Simulation summary

gaseous VCpF, name: (cyclopentadienyl)fluorovanadium
functional: ωB97M-V//ωB97X-D3(BJ)
remark: a ground state's spin is unsure; the ion is at best metastable
V 4s weight in the excess-electron MO of the relaxed anion: 38 %
V 3d weight in the excess-electron MO of the relaxed anion: 33 %
C 2p weight in the excess-electron MO of the relaxed anion: 5 %
fraction of the relaxed anion's excess-electron orbital outside the occupied free-atom shells: 21 %
r<sub>rms</sub> of the extra electron's orbital in the relaxed anion: 2.6 Å